Within DD-PBE0 on HSE06 geometries, the As_Si–Pt_Si complex in diamond cubic silicon (space group Fd-3m) (charge 0, spin 1/2, about Cs symmetry, nucleus: Si with 4 Si at 2.35 to 2.36 Å, 3.85 Å from the atom with the most spin, mean of 2 alike) is found to have a net spin on the atom (in its Voronoi cell) of 0.043 electrons.

Fe_Hf in baddeleyite-type hafnia (charge 0, spin 2, about C1 symmetry, nucleus: Fe with 6 O at 1.82 to 2.26 Å, part of the defect and with the most spin) was studied in HSE06 (remark: the ground state is unsure), where its net spin on the atom (in its Voronoi cell) equals 3.777 electrons, its net s spin on the atom (in its PAW sphere) equals 0.020 electrons, its net p spin on the atom (in its PAW sphere) equals 0.033 electrons and its net d spin on the atom (in its PAW sphere) equals 3.686 electrons.